Computed values

r2SCAN predicts that La2MgPd3Al4 (space group P-4m2) has a La 5d partial density of states at the Fermi level per eV per La atom of 1.13, a La 4f partial density of states at the Fermi level per eV per La atom of 0.092, a Pd 4d partial density of states at the Fermi level per eV per Pd atom of 0.23 and an Al 3p partial density of states at the Fermi level per eV per Al atom of 0.86.